Simulation summary

SrMnO2 (space group Pna21), (110) surface by DFT (r2SCAN) -> surface formation energy 0.81 J/m^2